crystal	space group	case	method	remark	E_form [eV]
FePtNi6	P4/mmm	neutral Ni vacancy (next to 8 Ni and 4 Pt), 32-atom cell, from the pure elements	PBEsol	-	1.45
BaIn4Si3	P4/mmm	V_Si× center (5-fold site), 32-atom cell, from the pure elements	PET-MAD-S 1.6 (machine-learned potential)	doubtful: it relaxed to a cell whose proportions differ from the given one's by over 8%	-0.47
FeCo2NiB2	Cm	neutral Co-on-Ni antisite, 36-atom cell, from the pure elements	PBEsol	-	-0.14
Ge7Si3	Cm	neutral Si vacancy (site 3 of 3), 30-atom cell, Ge-rich	r²SCAN	doubtful: it includes the strain energy of another functional's geometry	3.18
SiO2	Ima2	neutral O vacancy (site 3 of 3), 36-atom cell, Si-rich	PBE	-	1.02
PbSnSTe	R3m	neutral Te vacancy, 28-atom cell, from the pure elements	LDA	-	2.00
Ga4ScAlAs6	Cm	H_i× center, 36-atom cell, from the pure elements	SevenNet-0 (machine-learned potential)	-	-0.05
GaAl3AsSb3	R3m	V_Sb× center (next to 1 Al and 3 Ga), 32-atom cell, from the pure elements	MACE-MPA-0 (machine-learned potential)	-	2.47
WMoS4	P-6m2	V_Mo× center, 24-atom cell, from the pure elements	MACE-MPA-0+D3(BJ) (machine-learned potential)	-	5.57
cubic BaZrO3	Pm-3m	neutral Zr vacancy, 40-atom cell, from the pure elements	PBE	doubtful: it includes the strain energy of another functional's geometry	15.74
ZnI2O6	P3	neutral Li interstitial, 27-atom cell, from the pure elements	PBE+D4	doubtful: it includes the strain energy of another functional's geometry	-1.69
GeSi2O6	C2	V_Ge× center, 36-atom cell, from the pure elements	PBEsol	doubtful: it includes the strain energy of another functional's geometry	13.03
In4BAs2Sb3	Cm	In_As× center (site 2 of 2), 30-atom cell, from the pure elements	PBEsol	-	1.84
ZrTiN2	Pmmn	V_N× center (next to 2 Ti and 4 Zr), 32-atom cell, from the pure elements	PET-OMAD-S (machine-learned potential)	-	3.06
Ta2WMoP4	Amm2	V_P× center (next to 1 Mo, 4 Ta and 1 W), 24-atom cell, from the pure elements	PBEsol	-	3.94
CdI2-type magnesium iodide	-	Mg_I× center, 27-atom cell, I-rich	r²SCAN	doubtful: it includes the strain energy of another functional's geometry	8.65
Pt2S2SeTe	P3m1	Pt_i× center, 24-atom cell, from the pure elements	rev-vdW-DF2	-	1.97
face-centered cubic iridium	-	Ir_i× center, 27-atom cell, from the pure elements	GFN1-xTB (tight binding)	-	4.90
GeSi3O8	P2/m	V_O× center (site 4 of 4), 48-atom cell, from the pure elements	PBE	-	6.27
Ga4PAs3	Amm2	P_i× center, 32-atom cell, from the pure elements	PBE	doubtful: it includes the strain energy of another functional's geometry	3.53
CoNiSi4	P4/mmm	V_Co× center, 24-atom cell, from the pure elements	PBEsol	-	3.26
MoSi2-type Hf2Cu	-	O_i× center, 27-atom cell, Cu-rich	TPSS	doubtful: it includes the strain energy of another functional's geometry	-3.97
Ti2RuNiSi2	R-3m	neutral Ni interstitial, 24-atom cell, from the pure elements	MACE-MPA-0 (machine-learned potential)	-	-0.65
VMoS2Se2	P-6m2	neutral Mo-on-V antisite, 24-atom cell, from the pure elements	PET-OMat-S (machine-learned potential)	doubtful: it includes the strain energy of another functional's geometry	0.20